DFT results

Task: estimate the DFT-HSE06 result for interstitial H in monoclinic ZrO₂ (No. 14) (charge 0, spin 1/2, about C1 symmetry, nucleus: Zr with 7 O at 2.05 to 2.30 Å, 5.71 Å from the atom with the most spin) (remark: not checked against measurements; this charge is never the stable one).
Answer: ⁹¹Zr nuclear quadrupole coupling constant (NQCC) -25.2 MHz and EFG asymmetry parameter η 0.18